First-principles data

PBE+D3 gives LiCuCl2 (11-20) (space group P3m1) (5.8 Å thick) (remark: doubtful: it includes the strain energy of another functional's geometry) a surface energy γ of 0.26 J m-2.
SevenNet-0 (machine-learned potential) predicts that S substituting for P in Al2NP (space group C222) (under +0.8% of biaxial strain in the (110) plane (on the ordered crystal's own axes), 1 in 8) has a ΔE_sub of -1.23 eV.
PBE+D3(BJ) predicts that Zn_In^0 in cubic ZIS (space group Fd-3m) (periodic cell with 28 atoms) has a total magnetic moment per cell of 0.965 μB and a max. atomic spin moment ms of 0.115 μB.
PBEsol gives Ag10P2S8ICl3 (space group Cm) an average distance d_avg from I to the 5 nearest atoms of 2.908 Å and an average distance d_avg from Cl to the 5 nearest atoms of 2.781 Å.
r2SCAN gives a (100) surface slab of manganese aluminum germanide (with a thickness of about 8 Å) a WF of 4.67 eV.
PBEsol predicts that Mg2Cd6S3Se5 (space group Cm) (remark: doubtful: it includes the strain energy of another functional's geometry) has a ΔHf of -0.75 eV per atom.
LDA gives Va_Se^0 in WMoS3Se (space group P3m1) (24-atom supercell, elemental reference states) (remark: doubtful: it includes the strain energy of another functional's geometry) an E_form of 2.85 eV.
LDA predicts that Ga3Bi3Al2O12 (space group R3) has a computed Eg of 1.94 eV.
MACE-MPA-0 (machine-learned potential) gives KZnBi (100) (space group P4/nmm) (7.1 Å thick) a surface energy γ of 0.26 J m-2.
LDA gives WNb (100) (space group Cmmm) (9.6 Å thick) a WF of 4.17 eV.
WC gives Ga4AlP4As (11-20) (space group R3m) (5.8 Å thick) (remark: doubtful: it includes the strain energy of another functional's geometry) a surface energy γ of 0.91 J m-2.
r2SCAN predicts that Cu3Ir (space group Pm-3m) has an electronic DOS in a window of about ±0.4 eV centered on the Fermi energy of 0.637 states/eV per atom.
PBE predicts that a (11-20) surface slab of CoCu (≈7 Å thick, Co → Ru substitution at the outermost Co sites) has a net magnetization of 0.84 μ_B/atom.
PBE+D4 gives Sb_i^0 in In2Al3As4Sb (space group Cm) (30-atom supercell, elemental reference states) (remark: doubtful: it includes the strain energy of another functional's geometry) an E_form of 3.07 eV.
rev-vdW-DF2 predicts that Va_H^0 in titanium monohydride (space group Fm-3m) (periodic cell with 54 atoms) has an electronic DOS in a window of about ±0.4 eV centered on the Fermi energy of 0.870 states/eV per atom.
HSEsol predicts that MgZn3O4 (11-20) (space group R3m) (6.5 Å thick) has a VBM depth below vacuum of 6.98 eV.